Calculated properties

Crystal, Symmetry, Case, Functional, Remark, Result
ZnAs (zinc monoarsenide), No. 61, Si_As center, HSE06 hybrid DFT, -, transition level ε(0/−1) measured from the VBM 0.00 eV; transition level ε(0/−1) measured down from the CBM 0.90 eV
InVO4 (indium vanadate), No. 63, Vac_In center, r²SCAN with HSE06 band edges, -, no. of unpaired e⁻ (charge +2) 1; no. of unpaired e⁻ (charge 0) 1; no. of unpaired e⁻ (charge -1) 0.00; no. of unpaired e⁻ (charge -2) 1; no. of unpaired e⁻ (charge -3) 0.00
(001)-oriented C10H12Br10S8 surface, No. 2, "H-terminated, with H and C beneath, from the bulk band edges", r²SCAN+rVV10, -, electron affinity (EA) 3.78 eV
Rh2O3(II)-type gallium(III) oxide, -, "C_O center, site 8d at 0.15 0.39 0.4", r²SCAN with HSE06 band edges, further charges may be stable, transition level ε(+4/0) measured from the VBM 2.83 eV; transition level ε(+4/0) measured down from the CBM 1.47 eV; transition level ε(0/−1) measured from the VBM 2.89 eV; transition level ε(0/−1) measured down from the CBM 1.41 eV; transition level ε(−1/−2) measured from the VBM 3.80 eV; transition level ε(−1/−2) measured down from the CBM 0.50 eV
CdSiSb2, I-42d, Sb on Si's site, HSE06 hybrid DFT, -, transition level ε(+1/0) measured from the VBM 0.94 eV; transition level ε(+1/0) measured down from the CBM 0.00 eV
Ti2Pd2AlSb (titanium palladium aluminum antimonide), No. 122, V_Al center, r²SCAN with HSE06 band edges, -, zero-phonon line (ZPL) for electron capture at q = +1 0.44 eV; relaxation energy for electron capture in charge state +1 0.08 eV; peak photon energy emitted if electron capture by the +1 charge state is radiative 0.36 eV; emission linewidth at 300 K for electron capture by the +1 charge state 0.15 eV
MgB7 (magnesium heptaboride), No. 74, "Si_B center, site 8h at 0 0.14 0.38, in the growth that favours it most", r²SCAN with HSE06 band edges, further charges may be stable, "formation energy (charge +1, Fermi level at VBM) 0.56 eV; formation energy (charge 0, Fermi level at VBM) 2.71 eV"
LaTiF7, P21/c, "(10-1) surface, ending in La over 2 F, from the bulk band edges", r2SCAN meta-GGA, -, electron affinity (EA) 4.54 eV